First-principles data

Formula, Functional, Remark, Valence band step from the substrate to the film [eV], Conduction band step from the substrate to the film [eV]
"I-42d ZnSnSb2(100) on I-42d CuInTe2(001), fit 2", r2SCAN+rVV10 with HSE06 band edges, not checked against measurements, 0.20, -0.27